* Ba3CaAu (space group Pm-3m): MACE-MPA-0 (machine-learned potential) E_form -0.3 eV/atom
* cubic FeSi (space group Pm3̄m): DFT (LDA) E_form -0.7 eV/atom; vs lab value: FeSi (P213): formation enthalpy = -78.5 kJ/mol, or -0.407 eV/atom (298 K)
* monoclinic Zn₂AgCuRb₂Se₄ (space group C2/m): DFT (LDA) (remark: doubtful: it includes the strain energy of another functional's geometry) E_form -0.6 eV/atom
* MgZnGe2As4 (space group I-4): DFT-HSE06 E_form -0.3 eV/atom
* orthorhombic Co₄NbTaB₄ (space group Cmmm): RPA@r2SCAN E_form -0.5 eV/atom
* rhombohedral In₃ScTe₆ (space group R3): r2SCAN+D3(BJ) (remark: doubtful: it includes the strain energy of another functional's geometry) E_form -0.6 eV/atom
* tetragonal GaAuSiSe₄ (space group I4̄): DFT-r2SCAN E_form -0.4 eV/atom
* cubic Al₈AuPt₃ (space group Pm3̄m): DFT-PBEsol E_form -0.8 eV/atom
* triclinic GaAlZn₂Ag₂Te₆ (space group P1): PET-OMAD-S+D3(BJ) (machine-learned potential) E_form -0.2 eV/atom
* Ti4GeSi (space group I422): DFT (LDA) E_form -0.7 eV/atom
* SiGe3S6Se2 (space group P1): PET-MAD-S 1.6+D3(BJ) (machine-learned potential) (remark: doubtful: it relaxed to a cell whose proportions differ from the given one's by over 8%) E_form -0.5 eV/atom
* Hg2Zn3S5 (space group R3m): MS0 (remark: doubtful: it includes the strain energy of another functional's geometry) E_form -0.5 eV/atom